Calculated properties

PET-OMAD-S (machine-learned potential) predicts that TiWO5 (Amm2, no. 38) (+2.4% biaxial strain in the (010) plane, other dimensions held) has an energy relative to the unstrained cell of 21.93 meV/atom and a mean in-plane stress, positive in tension of 10.78 GPa.
PBE predicts that ordered Sn0.5Ge0.5Te (P4/mmm, no. 123) (+1% biaxial strain in the (100) plane) has an energy relative to the unstrained cell of 1.853 meV/atom and a mean in-plane stress, positive in tension of 0.931 GPa.
SevenNet-l3i5 (machine-learned potential) predicts that BaZrS2 (R-3m, no. 166) (+2.25% uniaxial strain along [1-100]) has an energy relative to the unstrained cell of 1.717 meV/atom and a uniaxial stress, positive in tension of 1.043 GPa.
PET-MAD-S 1.6 (machine-learned potential) predicts that NbP (I41md) (+1.5% biaxial strain in the (100) plane) has an energy relative to the unstrained cell of 6.272 meV/atom and a mean in-plane stress, positive in tension of 4.116 GPa.
PET-MAD-S 1.6 (machine-learned potential) gives TiTaAl6 (P4/mmm) (+1% biaxial strain in the (001) plane, other dimensions held) an energy relative to the unstrained cell of 2.863 meV/atom and a mean in-plane stress, positive in tension of 2.866 GPa.
PET-OMat-S (machine-learned potential) predicts that Y2ScAlN4 (R-3m) (+1.5% biaxial strain in the (10-10) plane, other dimensions held) has an energy relative to the unstrained cell of 7.002 meV/atom and a mean in-plane stress, positive in tension of 5.886 GPa.
SevenNet-l3i5 (machine-learned potential) predicts that ε-FeSi (P2_13, no. 198) (-2% biaxial strain in the (111) plane) has an energy relative to the unstrained cell of 9.407 meV/atom and a mean in-plane stress, positive in tension of -7.014 GPa.
PET-OMAD-S (machine-learned potential) gives Ga2NP (P3m1, no. 156) (+1% biaxial strain in the (0001) plane) an energy relative to the unstrained cell of 1.966 meV/atom and a mean in-plane stress, positive in tension of 2.100 GPa.
PET-MAD-S 1.6 (machine-learned potential) gives NbMoN2 (P-3m1, no. 164) (+2% biaxial strain in the (10-10) plane, other dimensions held) an energy relative to the unstrained cell of 18.88 meV/atom and a mean in-plane stress, positive in tension of 14.21 GPa.
rigid-ion Morse (force field) gives SnGeSi2O8 (Cmmm) (-0.8% biaxial strain in the (001) plane) an energy relative to the unstrained cell of 1.931 meV/atom and a mean in-plane stress, positive in tension of -4.140 GPa.
rigid-ion Morse (force field) gives GeSi2O6 (C2) (+1% biaxial strain in the (001) plane) an energy relative to the unstrained cell of 0.614 meV/atom and a mean in-plane stress, positive in tension of 0.730 GPa.
PBE predicts that Ca3SbN (Pm-3m) (+2% uniaxial strain along [110], other dimensions held) has an energy relative to the unstrained cell of 3.487 meV/atom and a uniaxial stress, positive in tension of 2.346 GPa.
SevenNet-l3i5 (machine-learned potential) gives AgCu3Ni2Sn2 (Pm, no. 6) (+2% biaxial strain in the (001) plane) an energy relative to the unstrained cell of 4.807 meV/atom and a mean in-plane stress, positive in tension of 2.532 GPa.
PET-OMAD-S (machine-learned potential) gives Ta3W2Pt5 (P4/mmm, no. 123) (-0.75% biaxial strain in the (001) plane) an energy relative to the unstrained cell of 2.914 meV/atom and a mean in-plane stress, positive in tension of -4.038 GPa.
PET-OMAD-S (machine-learned potential) predicts that MgLaTl (P-62m) (+1.6% uniaxial strain along [11-20]) has an energy relative to the unstrained cell of 0.542 meV/atom and a uniaxial stress, positive in tension of 0.553 GPa.
SevenNet-0 (machine-learned potential) gives IrCo3Si4 (R3, no. 146) (+2% uniaxial strain along [0001]) an energy relative to the unstrained cell of 2.835 meV/atom and a uniaxial stress, positive in tension of 3.817 GPa.